formula; case; method; remark; result
gaseous chlorodiethylaluminium (AlEt2Cl); Al atom (bonded to 2 C and Cl), isolated molecule; PBEsol ΔSCF on r2SCAN+rVV10 geometries; "its lab check passed, but lacked some of these elements; its calibration, in a metal, may not carry over"; Al 2p3/2 binding energy (referenced to the vacuum level, calibrated to one measured line) 80.01 eV
adsorbate-free Al(111); Al atom (bonded to 3 Cl, and to Al of the surface) of intact adsorbed AlCl3, adsorbed at an areal density of 0.91/nm²; PBEsol ΔSCF on r2SCAN+rVV10 geometries; its lab check passed, but had no case like this; "BE(Al 2p3/2) relative to the Fermi edge with single-line experimental calibration 73.92 eV; aluminum 2p3/2 core-electron binding energy shift (ΔCEBE) from the same level in the substrate 1.28 eV"
amorphous SiO2 surface with OH at an areal density of 4.1 nm⁻²; "Al atom (in AlCl2; bonded to 2 Cl, and to 2 O of the surface) of the adsorbed product of the step O-H* + AlCl3 → O-AlCl2* + HCl, adsorbed at an areal density of 0.69/nm²"; HSE06 ΔSCF on r2SCAN+rVV10 geometries; "its lab check passed, but had no case like this; one small patch, and a learned potential made the glass; the surface is metastable, as it has a lower form; its calibration, in a metal, may not carry over; the product may have lower forms"; Al 2p3/2 BE (vs. E_vac of the adsorbate-free surface, one-point calibration to experiment) 80.80 eV
clean α-Al2O3(0001); "surface Al atom (bonded to 5 O; 1.5 Å below the adsorbate-free surface's top heavy atom) beside reacted SiMe2(NMe2)2 (split into C4H12NSi (on Al and O) and C2H6N (on Al)), adsorbed at an areal density of 0.73/nm²"; r2SCAN ΔSCF on r2SCAN+rVV10 geometries; "its lab check passed, but had no case like this; its calibration, in a metal, may not carry over; other products may be lower"; Al 2p3/2 BE (vs. E_vac of the adsorbate-free surface, one-point calibration to experiment) 78.88 eV
NH2-terminated AlN(0001) with NH3 replacing NH2 on one in four of the top Al atoms; "surface Al atom (bonded to 3 N, and to F of the adsorbate; 1.9 Å below the adsorbate-free surface's top heavy atom) beside reacted XeF2 (split into Xe (with no bond to the surface), F (with no bond to the surface) and F (on Al)), adsorbed at an areal density of 1.00/nm²"; PBEsol ΔSCF on r2SCAN+rVV10 geometries; "its lab check passed, but had no case like this; the slab has an unscreened polarization field; the slab's own field lowers the top's lines by roughly 0.55 eV against the substrate's; its calibration, in a metal, may not carry over; other products may be lower"; Al 2p3/2 BE (vs. E_vac of the adsorbate-free surface, one-point calibration to experiment) 77.20 eV
gaseous triethylaluminium (AlEt3); Al atom (bonded to 3 C), isolated molecule; PBEsol ΔSCF on r2SCAN+rVV10 geometries; "its lab check passed, but lacked some of these elements; its calibration, in a metal, may not carry over"; Al 2p3/2 binding energy (referenced to the vacuum level, calibrated to one measured line) 78.88 eV
clean NiAl(110) surface; "surface Al atom (bonded to 6 Ni and 4 Al, and to C of the adsorbate; level with the adsorbate-free surface's top heavy atom) beside intact adsorbed CH2, adsorbed at an areal density of 1.08/nm²"; RPBE ΔSCF on r2SCAN+rVV10 geometries; "its lab check passed, but had no case like this; its calibration, in a metal, may not carry over"; BE(Al 2p3/2) relative to the Fermi edge with single-line experimental calibration 72.79 eV
bare RuAl(110); "surface Al atom (bonded to 6 Ru and 2 Al, and to F of the adsorbate; level with the adsorbate-free surface's top heavy atom; one of 2 alike) beside reacted CF3 (split into CF (on Ru) and 2 × F (on Al and Ru)), coverage 1.00 per nm²"; RPBE ΔSCF on r2SCAN+rVV10 geometries; "its lab check passed, but had no case like this; its calibration, in a metal, may not carry over; other products may be lower"; BE(Al 2p3/2) relative to the Fermi edge with single-line experimental calibration 72.53 eV
adsorbate-free Ru(0001); "Al atom (in C4H10AlO; bonded to O and C, and to 2 Ru of the surface) of reacted AlMe2(OiPr) (split into C4H10AlO (on Ru) and CH3 (on Ru)), adsorbed at an areal density of 0.99/nm²"; r2SCAN ΔSCF on r2SCAN+rVV10 geometries; "its lab check passed, but had no case like this; its calibration, in a metal, may not carry over; other products may be lower"; BE(Al 2p3/2) relative to the Fermi edge with single-line experimental calibration 72.50 eV
amorphous InGaZnO4 with 6.9 OH per nm²; "Al atom (in AlClHO; bonded to O and Cl, and to 2 O of the surface) of the adsorbed product of the step O-AlCl2* + H2O → O-AlCl(OH)* + HCl (earlier: AlCl3 monomer binds at O-H and loses Cl as HCl), coverage 0.86 per nm²"; HSE06 ΔSCF on r2SCAN+rVV10 geometries; "its lab check passed, but had no case like this; one small patch, and a learned potential made the glass; the surface is metastable, as it has a lower form; its calibration, in a metal, may not carry over; the product may have lower forms"; Al 2p3/2 BE (vs. E_vac of the adsorbate-free surface, one-point calibration to experiment) 78.54 eV
adsorbate-free Rh(111); Al atom (bonded to O and 2 C, and to 2 Rh of the surface) of intact adsorbed AlMe2(OiPr), adsorbed at an areal density of 1.01/nm²; PBEsol ΔSCF on r2SCAN+rVV10 geometries; "its lab check passed, but had no case like this; partly dissociated, with a bond stretched by over 18%; its calibration, in a metal, may not carry over; at best metastable, as a reacted form is lower"; BE(Al 2p3/2) relative to the Fermi edge with single-line experimental calibration 72.72 eV
gaseous hydridodimethylaluminium (AlHMe2); Al atom (bonded to H and 2 C), isolated molecule; r2SCAN ΔSCF on r2SCAN+rVV10 geometries; "its lab check passed, but lacked some of these elements; its calibration, in a metal, may not carry over"; Al 2p3/2 binding energy (referenced to the vacuum level, calibrated to one measured line) 79.80 eV